Computed values

ferroelectric LiNbO3, at 8 GPa by DFT (PBEsol) => computed band gap 3.55 eV; vs lab value: LiNbO3 (R3c) at ambient pressure: band gap 4.0 eV (approximate value)